At the DFT (PBEsol) level, a neutral Al vacancy (site 1 of 2) in Al3Pt12Nb in No. 123 (32-atom cell) shows a density of states within about 0.4 eV of the Fermi level of 0.558 states/eV per atom.

At the DFT (PBEsol) level, a (100) film of BaAuSn (about 10 Å thick (on the ordered crystal's own axes), with Sb for the outermost Sn) shows a work function of 3.18 eV.

At the SevenNet-0 (machine-learned potential) level, the Sn4Pd2Sb(10-11) surface in No. 166 (7.7 Å film) shows a surface energy of 0.31 J/m2.

According to HISS, substitutional Cd on the Al site in Al2C in No. 164 (1 in 18) has a density of states within about 0.4 eV of the Fermi level of 0.134 states/eV per atom.

According to r²SCAN+D3(BJ), Ga3In3Se5Te in No. 156 has a lattice constant a of 3.941 Å and a lattice constant c of 24.94 Å.

According to r2SCAN meta-GGA, the (100) surface of YAu2Ga2 in P4/nmm (8.5 Å film) (remark: doubtful: the cells may differ in a second way, such as a distortion that only some of them made, so their differences needn't come from the stated change) has a work function of 4.05 eV.

According to DFT (PBEsol), AlFeSc in No. 38 has a density of states within about 0.4 eV of the Fermi level of 0.825 states/eV per atom, a spin polarisation near the Fermi level of -13.45 % and a largest spin moment on one atom of 1.717 μB.

At the HSE06@PBE level, a sheet of AlSe in P63mc (1 layer) shows a calculated smallest direct gap of 3.420 eV.